Calculated properties

Crystal & System & Method & Remark & Result \\
\hline
amorphous SiO₂ with 4.1 OH/nm² & reaction MoF6 → MoF5* + F* at a full inhibitor layer of acetic acid (bound by AcOH + OH* → C2H3O2* + H2O; 3.4 per nm²), 1.45 nm² cell, gas at 10 Pa & transition-state theory on HSE06-D3(BJ)//r2SCAN+rVV10 & not checked against measurements; an unconfirmed saddle; one patch of a glass that a learned potential made; the product can fall back, so it assumes a further step that takes 1 s; the slab has a lower form; with estimated vibrations & log10 of the net rate per site in s⁻¹ at 250 °C, ignoring competing reactions -14.0; log10 of the net rate per site in s⁻¹ at 400 °C, ignoring competing reactions -14.0; log10 of the net rate per site in s⁻¹ at 550 °C, ignoring competing reactions -14.1 \\
clean (0001) surface of cobalt & reaction MoO2Cl2 → MoO2Cl* + Cl* at a full inhibitor layer of aniline (bound by aniline → C6H6N* + ½ H2; 2.0 per nm²), less one molecule per cell,, 1.47 nm² cell, gas at 10 Pa & transition-state theory on optB88-vdW//r2SCAN+rVV10 & not checked against measurements; from a constrained structure, not a true saddle; the product can fall back, so it assumes a further step that takes 1 s; with estimated vibrations & log10 of the net rate per site in s⁻¹ at 250 °C, ignoring competing reactions 0.3; log10 of the net rate per site in s⁻¹ at 400 °C, ignoring competing reactions 0.2; log10 of the net rate per site in s⁻¹ at 550 °C, ignoring competing reactions 0.2 \\
clean (0001) surface of ruthenium & reaction Ru(tmm)(CO)3 → Ru(tmm)(CO)2* + CO* (Ru(tmm)(CO)3 = tricarbonyl(trimethylenemethane)ruthenium) at a full inhibitor layer of benzaldehyde (bound by benzaldehyde → C7H5O* + ½ H2; 2.5 per nm²), less one molecule per cell,, 1.57 nm² cell, gas at 10 Pa & transition-state theory on r2SCAN+rVV10 & not checked against measurements; from a constrained structure, not a true saddle; the inhibitors move aside, over an unknown barrier; the rate leaves out the wait in a deeper state, so may be far too fast; the top may be a constrained point on the way into the layer; with estimated vibrations & log10 of the net rate per site in s⁻¹ at 150 °C, ignoring competing reactions 2.0; log10 of the net rate per site in s⁻¹ at 250 °C, ignoring competing reactions 1.3; log10 of the net rate per site in s⁻¹ at 350 °C, ignoring competing reactions 0.8 \\
clean (110) surface of tungsten & reaction Mo(CO)6 → Mo(CO)5* + CO* at a full inhibitor layer of 1,2,4-triazole (bound by triazole → C2H3N3*; 2.7 per nm²), less one molecule per cell,, 1.48 nm² cell, gas at 10 Pa & transition-state theory on r2SCAN+rVV10 & not checked against measurements; an unconfirmed saddle; the product can fall back, so it assumes a further step that takes 1 s; with estimated vibrations & log10 of the net rate per site in s⁻¹ at 150 °C, ignoring competing reactions -6.8; log10 of the net rate per site in s⁻¹ at 250 °C, ignoring competing reactions -5.5; log10 of the net rate per site in s⁻¹ at 350 °C, ignoring competing reactions -4.6 \\
amorphous HfO₂ with 6.7 OH/nm² & reaction AsH3 → AsH2* + H* (with the H going to the surface's O), 1.19 nm² cell, gas at 10 Pa & transition-state theory on HSE06-D3(BJ)//r2SCAN+rVV10 & r2SCAN+rVV10 missed its lab check on sticking probabilities; a by-product's leaving isn't counted; one patch of a glass that a learned potential made; other bonds change too; the product can fall back, so it assumes a further step that takes 1 s & log10 of the net rate per site in s⁻¹ at 150 °C, ignoring competing reactions -12.1; log10 of the net rate per site in s⁻¹ at 250 °C, ignoring competing reactions -12.1; log10 of the net rate per site in s⁻¹ at 350 °C, ignoring competing reactions -12.0; log10 of the net rate per site in s⁻¹ at 450 °C, ignoring competing reactions -12.0 \\
β-Si₃N₄(0001) surface with OH and NH densities of 6.0 and 6.0 nm⁻², respectively & reaction Ru(tmm)(CO)3 → Ru(tmm)(CO)2* + CO (Ru(tmm)(CO)3 = tricarbonyl(trimethylenemethane)ruthenium) at a full inhibitor layer of (dimethylamino)trimethylsilane (bound by SiMe3(NMe2) + H* → SiC3H9* + C2H7N; 2.0 per nm²), 1.50 nm² cell, gas at 10 Pa & transition-state theory on HSE06-D3(BJ)//r2SCAN+rVV10 & not checked against measurements; a higher saddle may lie on the way; an unconfirmed saddle; the slab has a lower form; with estimated vibrations & log10 of the net rate per site in s⁻¹ at 150 °C, ignoring competing reactions -30.9; log10 of the net rate per site in s⁻¹ at 250 °C, ignoring competing reactions -25.0; log10 of the net rate per site in s⁻¹ at 350 °C, ignoring competing reactions -21.0 \\
clean (100)-oriented TiN surface & reaction MoO2Cl2 → MoO2Cl* + Cl* at a full inhibitor layer of butylamine (bound by BuNH2 → C4H10N* + ½ H2; 5.6 per nm²), 1.78 nm² cell, gas at 10 Pa & transition-state theory on optB88-vdW//r2SCAN+rVV10 & not checked against measurements; from a constrained structure, not a true saddle; the inhibitors move aside, over an unknown barrier; the rate leaves out the wait in a deeper state, so may be far too fast; the top may be a constrained point on the way into the layer; with estimated vibrations & log10 of the net rate per site in s⁻¹ at 250 °C, ignoring competing reactions -0.6; log10 of the net rate per site in s⁻¹ at 400 °C, ignoring competing reactions -0.6; log10 of the net rate per site in s⁻¹ at 550 °C, ignoring competing reactions -0.5 \\
amorphous Al₂O₃ with 7.2 OH/nm² & reaction MoCp2H2 → MoH(C5H5)2* + H* (MoCp2H2 = bis(cyclopentadienyl)dihydridomolybdenum), 1.11 nm² cell, gas at 10 Pa & transition-state theory on optB88-vdW//r2SCAN+rVV10 & r2SCAN+rVV10 missed its lab check on sticking probabilities; one patch of a glass that a learned potential made; the product can fall back, so it assumes a further step that takes 1 s; the slab has a lower form; with estimated vibrations & log10 of the net rate per site in s⁻¹ at 150 °C, ignoring competing reactions -20.5; log10 of the net rate per site in s⁻¹ at 250 °C, ignoring competing reactions -18.8; log10 of the net rate per site in s⁻¹ at 350 °C, ignoring competing reactions -18.0; log10 of the net rate per site in s⁻¹ at 450 °C, ignoring competing reactions -17.4 \\
hydroxylated monoclinic ZrO2(-111), with 4.5 bridging OH per nm², carrying the product of MoCl5 → MoCl4* + Cl* & reaction MoCl4* + H2 → MoHCl3* + HCl, 1.33 nm² cell, gas at 10 Pa & transition-state theory on optB88-vdW//r2SCAN+rVV10 & not checked against measurements; an unconfirmed saddle; the precursor's own reaction is doubtful; the reference surface relaxed to a lower form; with estimated vibrations & log10 of the net rate per site in s⁻¹ at 150 °C, ignoring competing reactions -13.7; log10 of the net rate per site in s⁻¹ at 250 °C, ignoring competing reactions -10.2; log10 of the net rate per site in s⁻¹ at 350 °C, ignoring competing reactions -8.0; log10 of the net rate per site in s⁻¹ at 450 °C, ignoring competing reactions -6.4 \\
amorphous TiO₂ with 4.1 OH/nm² & reaction Mo(MeCp)(CO)2(NO) → Mo(CO)2(NO)* + MeCp* (Mo(MeCp)(CO)2(NO) = dicarbonyl(methylcyclopentadienyl)(nitrosyl)molybdenum), 1.46 nm² cell, gas at 10 Pa & transition-state theory on r2SCAN+rVV10 & this method missed its lab check on sticking probabilities; a lower path may exist; one patch of a glass that a learned potential made; the product can fall back, so it assumes a further step that takes 1 s; the saddle may be that of another motion; with estimated vibrations & log10 of the net rate per site in s⁻¹ at 150 °C, ignoring competing reactions -11.8; log10 of the net rate per site in s⁻¹ at 250 °C, ignoring competing reactions -11.2; log10 of the net rate per site in s⁻¹ at 350 °C, ignoring competing reactions -11.7; log10 of the net rate per site in s⁻¹ at 450 °C, ignoring competing reactions -12.1 \\
clean (111) surface of copper & reaction Ru(tmm)(CO)3 → Ru(CO)3* + tmm* (Ru(tmm)(CO)3 = tricarbonyl(trimethylenemethane)ruthenium) at a full inhibitor layer of aniline (bound by aniline → C6H6N* + ½ H2; 5.4 per nm²), less one molecule per cell,, 1.48 nm² cell, gas at 10 Pa & transition-state theory on rev-vdW-DF2//r2SCAN+rVV10 & not checked against measurements; the product can fall back, so it assumes a further step that takes 1 s; the top may be a constrained point on the way into the layer; with estimated vibrations & log10 of the net rate per site in s⁻¹ at 150 °C, ignoring competing reactions -33.7; log10 of the net rate per site in s⁻¹ at 250 °C, ignoring competing reactions -29.8; log10 of the net rate per site in s⁻¹ at 350 °C, ignoring competing reactions -27.1 \\
clean (111) surface of platinum & reaction MoO2Cl2 → MoO2Cl* + Cl* at a full inhibitor layer of aniline (bound by aniline → aniline*; 1.8 per nm²), 1.67 nm² cell, gas at 10 Pa & transition-state theory on r2SCAN+rVV10 & not checked against measurements; an unconfirmed saddle; the product can fall back, so it assumes a further step that takes 1 s; with estimated vibrations & log10 of the net rate per site in s⁻¹ at 250 °C, ignoring competing reactions 3.7; log10 of the net rate per site in s⁻¹ at 400 °C, ignoring competing reactions 0.5; log10 of the net rate per site in s⁻¹ at 550 °C, ignoring competing reactions -1.9 \\
H–Si(110) (every top-layer Si singly H-terminated) & reaction Si-H* + SnCl4 → Si-Cl* + SnHCl3, 1.25 nm² cell, gas at 10 Pa & transition-state theory on rev-vdW-DF2//r2SCAN+rVV10 & this method missed its lab check on sticking probabilities & log10 of the net rate per site in s⁻¹ at 150 °C, ignoring competing reactions -11.3; log10 of the net rate per site in s⁻¹ at 250 °C, ignoring competing reactions -9.2; log10 of the net rate per site in s⁻¹ at 350 °C, ignoring competing reactions -7.7; log10 of the net rate per site in s⁻¹ at 450 °C, ignoring competing reactions -6.6 \\
clean C54-TiSi₂(001) & reaction HfCl4 → HfCl3* + Cl* at a full inhibitor layer of butanal (bound by butanal → C4H7O* + H*; 3.8 per nm²), less one molecule per cell,, 1.57 nm² cell, gas at 10 Pa & transition-state theory on r2SCAN+rVV10 & not checked against measurements; other bonds change too; the inhibitors move aside, over an unknown barrier; the product can fall back, so it assumes a further step that takes 1 s; the slab has a lower form; with estimated vibrations & log10 of the net rate per site in s⁻¹ at 150 °C, ignoring competing reactions 4.1; log10 of the net rate per site in s⁻¹ at 250 °C, ignoring competing reactions 3.8; log10 of the net rate per site in s⁻¹ at 350 °C, ignoring competing reactions 2.8 \\
OH-terminated wz-CoO(0001), 5.7 bridge-bonded OH per nm², a model for cobalt's native oxide & reaction O-H* + HfCl4 → O-HfCl3* + HCl at a full inhibitor layer of butanethiol (bound by BuSH + OH* → C4H9S* + H2O; 5.7 per nm²), less one molecule per cell,, 1.40 nm² cell, gas at 10 Pa & transition-state theory on rev-vdW-DF2//r2SCAN+rVV10 & not checked against measurements; from a constrained structure, not a true saddle; the top may be a constrained point on the way into the layer; this method nearly closes the oxide's gap; with estimated vibrations & log10 of the net rate per site in s⁻¹ at 150 °C, ignoring competing reactions -6.4; log10 of the net rate per site in s⁻¹ at 250 °C, ignoring competing reactions -5.3; log10 of the net rate per site in s⁻¹ at 350 °C, ignoring competing reactions -4.5 \\